Calculated properties

Within LAK, Hg on the Cd site (Hg_Cd) in C6 Cd2 N6 Ru1 (P3̄1m, No. 162) (1 out of 6) is found to have a theoretical largest eigenvalue gap in the neighborhood of the Fermi level of 2.737 eV and a theoretical energy gap between occupied and unoccupied states of 2.737 eV.
Within r2SCAN+SOC, Be on the B site (Be_B) in B1 In3 N4 (P4̄3m, No. 215) (1 out of 8) is found to have a substitution energy of 0.1 eV.
Within r2SCAN, the (001) surface of germanium oxide (GeO₂) (C2/m, No. 12) (15.1 Å thick) is found to have an electron affinity of 5.4 eV.
Within r2SCAN, the (100) surface of Mo6 Ta1 (I4/mmm, No. 139) (7.9 Å thick) is found to have a surface energy γ of 3.6 J/m^2.